PBEsol gives O6RuSr2Ti [No. 123] (under biaxial strain of +2.4% in the (100) plane, other dimensions fixed) a density of states N(E) averaged over approximately E_F ± 0.2 eV of 0.368 states/eV per atom, a spin polarisation in the vicinity of the Fermi level of 17.78 % and a largest local spin magnetic moment μ_spin of 0.435 Bohr magnetons.
r²SCAN gives Co6Ge3Si3Zr [No. 187] (under 6 GPa pressure) a lattice parameter a of 4.890 angstrom, a unit-cell edge length c of 7.554 angstrom, a mass density of 7.930 g cm⁻³, an average nearest-neighbor distance of 2.360 angstrom, a minimum first-shell distance around Zr of 2.596 angstrom and a longest Zr–X distance (X = first-shell neighbor) of 3.113 angstrom.
rSCAN gives CoGe2Ni [No. 31] a density of states N(E) averaged over approximately E_F ± 0.2 eV of 0.316 states/eV per atom.
PET-MAD-S 1.6 (machine-learned potential) predicts that As3Ga6N2Sb [No. 156] has a ΔE_f of -0.11 eV per atom.
r²SCAN predicts that N6Ta5V [No. 189] has a mass density of 12.92 g cm⁻³, an average nearest-neighbor distance of 2.046 angstrom, a lattice parameter a of 5.164 angstrom, a unit-cell edge length c of 5.787 angstrom and a ⟨d⟩ from the V site to its 3 NNs of 1.957 angstrom.
PBEsol predicts that W3Mo3Co7 [R3m] (+3% uniaxial strain along [0001]) has a lattice parameter a of 4.656 angstrom, a unit-cell edge length c of 26.04 angstrom, a mass density of 12.76 g cm⁻³, an average nearest-neighbor distance of 2.475 angstrom, a minimum first-shell distance around Mo of 2.673 angstrom and a longest Mo–X distance (X = first-shell neighbor) of 3.007 angstrom.
PBEsol gives HfO6Sr2Ti [No. 123] an electron effective mass of 0.65 m0.
PBEsol predicts that wurtzite AlSb has a computed smallest valence-to-conduction band gap at the same k-point of 0.954 eV. In experiments on AlSb (zincblende, F-43m), the smallest direct gap is 2.2 eV (300 K).
PBEsol predicts that inverse perovskite InLa3N has a lowest optical-branch frequency at the BZ center (negative for an imaginary mode) of 79.43 cm-1.
EAM (force field) gives Au6PdPt [No. 123] a compression modulus of 175 GPa.
PBE+D3(BJ) gives Mo2S3Se [No. 164] a ΔE_f of -0.93 eV per atom.
PBEsol gives a sheet of S3SeW2 (ε_yy = +1%, other strain components zero, y in-plane and ⊥ shortest lattice vector) an average nearest-neighbor distance of 2.421 angstrom, a thickness t measured between outermost atomic centres of 3.278 angstrom, a minimum first-shell distance around S of 2.399 angstrom and a longest S–X distance (X = first-shell neighbor) of 2.409 angstrom.
PBEsol predicts that O5SnW [No. 6] has a computed smallest valence-to-conduction band gap at the same k-point of 0.857 eV.
MACE-MPA-0 (machine-learned potential) predicts that TaW2 [Fmmm] (-2.4% uniaxial strain along [001]) has a ΔE vs. the undeformed cell of 9.203 meV per atom and a σ_uniaxial (tensile > 0) of -7.311 GPa.
PBEsol predicts that a sheet of NbS2Se2Ta has a computed bandgap energy of 0.00 eV.
PBE gives Fe6PtGe [P4/mmm] (-0.8% uniaxial strain along [001]) a density of states N(E) averaged over approximately E_F ± 0.2 eV of 0.766 states/eV per atom, a spin polarisation in the vicinity of the Fermi level of -31.74 %, a largest local spin magnetic moment μ_spin of 2.614 Bohr magnetons, a ΔE vs. the undeformed cell of 0.102 meV per atom and a σ_uniaxial (tensile > 0) of -0.385 GPa.